DFT results

A B-on-Al substitution (B_Al) (9-fold site) in RuAl3 (P4_2/mnm) (1 in every 24 substituted) was studied in M06-SX, where its calculated widest gap in the density of states around EF equals 0.334 eV and its calculated HOMO-LUMO energy gap ΔEHL equals 0.334 eV.